compound, space group, theory, remark, calculated energy band gap [eV]
rhombohedral Pu3PN3, R-3, HSE06, -, 0.78
monoclinic Ag2SiTe3, Cc, GW (G₀W₀@r2SCAN), -, 1.16
(VO)2(SeO3)3, P21/c, HSE06, -, 3.33
orthorhombic UP2S7, Fddd, HSE06, -, 2.46
Mg2GaSbO6, R3, HSE06, -, 4.46
orthorhombic W3MoB4, Imm2, r2SCAN, -, 0.00
triclinic Pr2Ge2O7, P1, HSE06, 4f levels left out, 5.54
monoclinic CsNaZnCl4, P21/m, HSE06, -, 5.98
trigonal Sr3NiFe2O9, P-3m1, r2SCAN+U, -, 0.00
Mn2(CO3)3, P-1, HSE06, -, 2.47
monoclinic Mg3Te2Se, Cc, GW (G₀W₀@r2SCAN), -, 4.05
monoclinic Sr2PtGeN, P21/m, HSE06, -, 0.00
LaAg(SO4)2, P-1, r2SCAN, -, 4.12
hexagonal CuS, P63mc, HSE06, -, 0.00
Ba2PtGa7, P-4m2, r2SCAN, -, 0.00
MnPO3F·2H2O, P-1, r2SCAN+U+rVV10, -, 4.20